Compound	Case	Method	Remark	Result
amorphous In-Ga-Zn oxide (In:Ga:Zn = 3:1:1)	O atom (bonded to 4 In; 3.75 Å from the defect) at an O vacancy holding one H (charge -1; as H on metal; the missing O was bonded to 3 In; nearest metals In at 1.8 Å, In at 2.0 Å, In at 2.5 Å, Zn at 2.6 Å and In at 3.6 Å)	LAK on r2SCAN geometries	such values missed their lab check; a learned potential made the glass; metals trap two of the electrons, and in HSE06 such forms are almost never as stable as charge +1	quadrupole coupling C_Q of ¹⁷O -1.28 MHz
amorphous indium-zinc oxide (5:1 In:Zn)	O atom (bonded to 4 In at 2.17 to 2.28 Å), quenched, defect-free, sample ID 1	r2SCAN with semicore states	such values missed their lab check; a learned potential made the glass	quadrupole coupling C_Q of ¹⁷O 2.94 MHz
amorphous InGaZnO4	O atom (bonded to 2 In and 1 Ga; 3.64 Å from the defect) at interstitial H (charge -1; as H on metal; nearest metals In at 1.7 Å, Ga at 1.9 Å, Ga at 2.9 Å, In at 3.4 Å and In at 3.5 Å)	HSE06 on r2SCAN geometries	such values missed their lab check; a learned potential made the glass; usually not the lowest form at this charge; the sign means little, as η is near 1	quadrupole coupling C_Q of ¹⁷O 4.48 MHz
amorphous InGaZnO_x (In/Ga/Zn molar ratio 4/2/3)	O atom (neighbours Ga at 1.87 Å (which has 5 O), Zn at 1.97 Å (4 O), In at 2.11 Å (6 O); 3.07 Å from the defect) at an O vacancy (charge 0; the missing O was bonded to 1 In, 1 Ga and 1 Zn; nearest metals In at 1.4 Å, Zn at 1.9 Å, Zn at 2.7 Å, Ga at 3.1 Å and In at 3.4 Å)	LAK on r2SCAN geometries	such values missed their lab check; a learned potential made the glass	quadrupole coupling C_Q of ¹⁷O 3.30 MHz; field-gradient asymmetry η 0.48
amorphous In-Ga-Zn oxide (In:Ga:Zn = 10:1:1)	O atom (bonded to 3 In; 3.92 Å from the defect) at interstitial H (charge -1; as H on metal; nearest metals In at 1.7 Å, In at 2.2 Å, Zn at 2.3 Å, Zn at 3.4 Å and In at 3.5 Å)	HSE06 on r2SCAN geometries	such values missed their lab check; a learned potential made the glass; usually not the lowest form at this charge; includes a lasting rearrangement of the glass	quadrupole coupling C_Q of ¹⁷O 4.78 MHz
amorphous In-Ga-Zn oxide (In:Ga:Zn = 1:2:1)	O atom (bonded to 2 Ga and 1 Zn; 3.83 Å from the defect) at an O vacancy holding one H (charge -1; as H on metal; the missing O was bonded to 1 In, 1 Ga and 1 Zn; nearest metals In at 2.0 Å, Zn at 2.1 Å, Ga at 2.6 Å, Ga at 3.2 Å and Zn at 3.5 Å)	HSE06 on r2SCAN geometries	such values missed their lab check; a learned potential made the glass; metals trap two of the electrons, and in HSE06 such forms are almost never as stable as charge +1; includes a lasting rearrangement of the glass	quadrupole coupling C_Q of ¹⁷O 5.71 MHz
amorphous In-Ga-Zn oxide (In:Ga:Zn = 1:1:4)	O atom (bonded to 2 Ga and 2 Zn at 1.87 to 2.12 Å), defect-free, quenched sample 2	HSE06 on r2SCAN geometries	such values missed their lab check; a learned potential made the glass	quadrupole coupling C_Q of ¹⁷O 2.97 MHz
amorphous In-Ga oxide (In:Ga = 1:1)	O atom (bonded to 3 In and 1 Ga; 3.36 Å from the defect) at an O vacancy (charge +2; the missing O was bonded to 2 In and 1 Ga; nearest metals In at 2.2 Å, In at 2.2 Å, Ga at 2.3 Å, Ga at 3.5 Å and Ga at 3.5 Å)	HSE06 on r2SCAN geometries	such values missed their lab check; a learned potential made the glass	quadrupole coupling C_Q of ¹⁷O 3.16 MHz
amorphous InGaZnO_x (In/Ga/Zn molar ratio 1/3/2)	O atom (bonded to 2 Ga and 1 Zn; 3.62 Å from the defect) (the lower in coupling of 2 such) at interstitial H (charge -1; as a hydroxyl; nearest metals Ga at 2.4 Å, Zn at 2.6 Å, In at 2.9 Å, Zn at 3.0 Å and Zn at 3.0 Å)	HSE06 on r2SCAN geometries	such values missed their lab check; a learned potential made the glass; metals trap two of the electrons, and in HSE06 such forms are almost never as stable as charge +1; includes a lasting rearrangement of the glass	quadrupole coupling C_Q of ¹⁷O 4.54 MHz
amorphous In-Ga-Zn oxide (In:Ga:Zn = 3:1:2)	O atom (bonded to 2 In, 1 Ga and 1 Zn; 3.59 Å from the defect) at an O vacancy (charge +2; the missing O was bonded to 1 In, 1 Ga and 2 Zn; nearest metals Zn at 2.0 Å, Zn at 2.3 Å, In at 2.6 Å, Ga at 2.6 Å and In at 3.3 Å)	HSE06 on r2SCAN geometries	such values missed their lab check; a learned potential made the glass	quadrupole coupling C_Q of ¹⁷O 1.49 MHz
amorphous InGaZnO_x (In/Ga/Zn molar ratio 2/3/1)	O atom (bonded to 3 Ga; 3.64 Å from the defect) at an O vacancy holding one H (charge -1; as H on metal; the missing O was bonded to 1 In, 2 Ga and 1 Zn; nearest metals Zn at 1.5 Å, Ga at 1.8 Å, Ga at 2.1 Å, Zn at 2.6 Å and In at 3.6 Å)	LAK on r2SCAN geometries	such values missed their lab check; a learned potential made the glass; metals trap two of the electrons, and in HSE06 such forms are almost never as stable as charge +1	quadrupole coupling C_Q of ¹⁷O 4.76 MHz
amorphous InGaZnO_x (In/Ga/Zn molar ratio 5/1/3)	O atom (bonded to 3 In and 1 Zn; 3.44 Å from the defect) at an O vacancy (charge +2; the missing O was bonded to 1 Ga and 2 Zn; nearest metals Zn at 2.4 Å, Zn at 2.5 Å, Ga at 2.7 Å, In at 2.9 Å and Ga at 3.4 Å)	HSE06 on r2SCAN geometries	such values missed their lab check; a learned potential made the glass	quadrupole coupling C_Q of ¹⁷O 2.42 MHz
amorphous InGaZnO_x (In/Ga/Zn molar ratio 1/1/2)	O atom (bonded to 1 Ga and 2 Zn; 2.83 Å from the defect) at an O vacancy holding one H (charge +1; as H on metal; the missing O was bonded to 2 In and 2 Zn; nearest metals Zn at 1.9 Å, In at 2.1 Å, In at 2.5 Å, Zn at 3.0 Å and Ga at 3.4 Å)	LAK on r2SCAN geometries	such values missed their lab check; a learned potential made the glass	quadrupole coupling C_Q of ¹⁷O 4.33 MHz
amorphous InGaZnO_x (In/Ga/Zn molar ratio 1/4/1)	O atom (bonded to 3 Ga at 1.84 to 1.91 Å), quenched, defect-free, sample ID 2	LAK on r2SCAN geometries	such values missed their lab check; a learned potential made the glass	quadrupole coupling C_Q of ¹⁷O 5.27 MHz
amorphous Ga-Zn oxide (Ga:Zn = 5:1)	O atom (bonded to 3 Ga; 2.76 Å from the defect) at an O vacancy (charge 0; the missing O was bonded to 3 Ga; nearest metals Ga at 1.5 Å, Ga at 1.6 Å, Ga at 2.2 Å, Ga at 3.4 Å and Ga at 3.7 Å)	LAK on r2SCAN geometries	such values missed their lab check; a learned potential made the glass	quadrupole coupling C_Q of ¹⁷O 5.28 MHz
amorphous InGaZnO_x (In/Ga/Zn molar ratio 4/1/1)	O atom (bonded to 4 In; 3.47 Å from the defect) at interstitial H (charge +1; as a hydroxyl; nearest metals In at 2.4 Å, In at 2.8 Å, In at 2.8 Å, In at 2.9 Å and Ga at 3.0 Å)	r²SCAN	such values missed their lab check; a learned potential made the glass	quadrupole coupling C_Q of ¹⁷O -1.87 MHz; field-gradient asymmetry η 0.74
amorphous gallium-zinc oxide (1:1 Ga:Zn)	O atom (bonded to 2 Ga and 1 Zn at 1.81 to 1.94 Å), quenched, defect-free, sample ID 2	r2SCAN with semicore states	such values missed their lab check; a learned potential made the glass	quadrupole coupling C_Q of ¹⁷O 5.73 MHz
amorphous InGaZnO_x (In/Ga/Zn molar ratio 1/3/6)	O atom (bonded to 1 In and 3 Zn; 3.11 Å from the defect) at interstitial H (charge -1; as H on metal; nearest metals Ga at 1.6 Å, Zn at 1.9 Å, Ga at 2.5 Å, Zn at 3.2 Å and Zn at 3.5 Å)	LAK on r2SCAN geometries	such values missed their lab check; a learned potential made the glass; usually not the lowest form at this charge	quadrupole coupling C_Q of ¹⁷O 3.22 MHz
amorphous InGaZnO_x (In/Ga/Zn molar ratio 2/1/1)	O atom (bonded to 2 In and 2 Zn at 1.89 to 2.19 Å), quenched, defect-free, sample ID 4	r²SCAN	such values missed their lab check; a learned potential made the glass	quadrupole coupling C_Q of ¹⁷O 1.58 MHz; field-gradient asymmetry η 0.42
amorphous InGaZnO_x (In/Ga/Zn molar ratio 2/1/2)	O atom (bonded to 1 In, 1 Ga and 2 Zn at 1.85 to 2.38 Å), quenched, defect-free, sample ID 1	r2SCAN with semicore states	such values missed their lab check; a learned potential made the glass	quadrupole coupling C_Q of ¹⁷O 2.64 MHz
amorphous InGaZnO_x (In/Ga/Zn molar ratio 5/1/6)	O atom (bonded to 2 In and 1 Ga at 1.85 to 2.25 Å), quenched, defect-free, sample ID 1	r²SCAN	such values missed their lab check; a learned potential made the glass	quadrupole coupling C_Q of ¹⁷O 4.66 MHz; field-gradient asymmetry η 0.62